DFT results

| formula | case | method | remark | core-level Au 4f7/2 binding energy (from the Fermi level, calibrated to one measured line) [eV] | core-level Au 4f7/2 binding-energy shift (relative to the substrate's own line) [eV] |
|---|---|---|---|---|---|
| bare Au(111) | surface Au atom (bonded to 9 Au, and to Mo of the adsorbate; level with the adsorbate-free surface's top heavy atom; Au-Au 2.78 to 2.98 Å, Au-adsorbate Mo 2.64 Å) beside the adsorbed product of the step MoCl5 → MoCl4* + Cl*, coverage 0.86 per nm² | PBEsol ΔSCF on r2SCAN+rVV10 geometries | its lab check passed, but had no case like this; the real surface's full reconstruction is left out; the product may have lower forms | 84.01 | 0.07 |